First-principles data

Ba$_6$SrCa$_2$Zn$_3$ (space group Cmm2, No. 35), (001) in-plane biaxial strain of +3%, no out-of-plane cell relaxation by r2SCAN (remark: without LO-TO splitting) -> highest zone-center phonon frequency 133 cm-1
Sc$_4$SbGaN$_2$ (space group P$\bar{6}$m2, No. 187) by PET-OMat-S (machine-learned potential) -> formation energy -1.27 eV/atom
RbCeS$_2$ (space group R$\bar{3}$m, No. 166), +2.4% [1$\bar{1}$00] uniaxial strain by r2SCAN -> net magnetic moment 0.25 μB/atom
Hf2ZrTi3N6 (space group C2/m) by r2SCAN+rVV10 -> density of states within about 0.4 eV of the Fermi level 0.381 states/eV per atom, energy of mixing from HfTiN2 and ZrTiN2 in the R-3m structure -0.082 meV/atom